Simulation summary

crystal & space group & theory & remark & formation energy [eV/atom] \\
\hline
In$_3$BNP$_3$ & Cm & PBEsol+D3(BJ) & doubtful: it includes the strain energy of another functional's geometry & -0.08 \\